compound  symmetry  method  density of states within about 0.4 eV of the Fermi level [states/eV per atom]
Hf3ZrSe7Te  P3m1, No. 156  vdW-DF-cx  0.172